DFT results

* AlGaIn3Sb5 [Imm2]: HSE06 calculated widest band gap in the vicinity of the Fermi level 0.591 eV, calculated HOMO-LUMO gap 0.591 eV
* BGaP2 [P-4m2], Si-on-B substitution (SiB), x_Si = 25%: r²SCAN calculated widest band gap in the vicinity of the Fermi level 0.956 eV, calculated HOMO-LUMO gap 0.000 eV